First-principles data

We ran r2SCAN meta-GGA on Sr8Rh3Ag2 (space group Cmmm) and found that its real part of the dielectric constant at a wavelength of 633 nm is -6.4 and its ε_2 at 633 nm is 12.
We ran r2SCAN meta-GGA on Ag5Al7 (space group Pmm2) and found that its lightness in the CIE L*a*b* color space is 91, its colour parameter a* is 0.00, its color parameter b* is 1 and its CIELAB chroma C* is 1.
When BaPtGe3 (space group I4mm) is calculated with r2SCAN meta-GGA, the volume-normalized absorption cross section of a small nanosphere in water (400–700 nm) is 14 μm²/μm³ and the volume-normalized absorption cross section of a small nanosphere in water (700–1350 nm) is 6.0 μm²/μm³.
We ran r2SCAN meta-GGA on CuZr5S10 (space group P1) and found that its stiffness matrix element C44 is 33.8 GPa, its stiffness matrix element C55 is 42.4 GPa, its stiffness matrix element C66 is 22.5 GPa, its stiffness matrix element C14 is 8.8 GPa, its stiffness matrix element C15 is -2.0 GPa and its stiffness matrix element C16 is 3.3 GPa.
When LiPdCl4 (space group P-1) is calculated with r²SCAN+rVV10, the stiffness matrix element C44 is 6.9 GPa, the stiffness matrix element C55 is 7.2 GPa, the stiffness matrix element C66 is 17.7 GPa, the stiffness matrix element C14 is 1.2 GPa, the stiffness matrix element C15 is -0.1 GPa and the stiffness matrix element C16 is 0.9 GPa.
We ran r²SCAN+rVV10 on C6H8MnN8O4 (space group Pnnm) and found that its computed smallest direct band-gap energy E_g,dir is 1.70 eV.
We ran r2SCAN meta-GGA on Sc3AgN (space group P4/mbm) and found that its mean atomic volume is 17.2 Å^3/atom.
When Na2MgIrO4 (space group P2/m) is calculated with r2SCAN meta-GGA, the spontaneous magnetization is 0.14 T and the spin polarization ratio at the Fermi level is -100 %.
We ran r2SCAN meta-GGA on Ca2AlVO6 (space group C2/m) and found that its VB1–VB2 splitting is 0.16 eV.
When CaRuIrAs2 (space group I-4m2) is calculated with r2SCAN meta-GGA, the DOS at E_F with SOC is 0.37 per eV per atom.
We ran r²SCAN+rVV10 on LiSn2As3 (space group Cc) and found that its mean Li Bader volume is 3.6 Å3, its mean Sn Bader volume is 25.2 Å3 and its mean As Bader volume is 34.8 Å3.
We ran r²SCAN+rVV10 on K3ThCl7 (space group Cm) and found that its distance between the nearest thorium and chlorine atoms is 2.75 angstrom and its distance between the nearest potassium and chlorine atoms is 3.04 angstrom.
When Ca3Ni6Sb4As2 (space group Immm) is calculated with r2SCAN meta-GGA, the antimony electric field gradient (V_zz) is 22.2 ×10²¹ V/m², the antimony electric field gradient (EFG) asymmetry parameter is 0.12, the Sb quadrupolar coupling constant C_Q (absolute value) is 291 MHz, the highest nuclear quadrupole resonance frequency of antimony is 87.0 MHz, the arsenic electric field gradient (V_zz) is 12.2 ×10²¹ V/m² and the arsenic electric field gradient (EFG) asymmetry parameter is 0.36.
When Sr12Au6In (space group Im-3) is calculated with r2SCAN meta-GGA, the modulus of rigidity is 7.9 GPa, the Young's modulus E is 21.0 GPa, the Poisson coefficient is 0.34, the theoretical density is 5.65 g/cm^3, the inverse volume compressibility is 21.5 GPa and the universal anisotropy index A^U is 1.0.
When Au4ZnBi (space group P4/mmm) is calculated with r2SCAN meta-GGA, the ħω_p is 6.40 eV, the rms band velocity at the Fermi level is 10.0 ×10⁵ m/s, the electrical resistivity times electron MFP is 12.5 ×10⁻¹⁶ Ω m², the ω_p,min is 6.04 eV, the plasma frequency along the direction where it is highest is 6.57 eV and the ρλ along the most favorable axis is 12.2 ×10⁻¹⁶ Ω m².
We ran r²SCAN+rVV10 on K6MoP4 (space group P6_3mc) and found that its mean atomic volume is 31.0 Å^3/atom.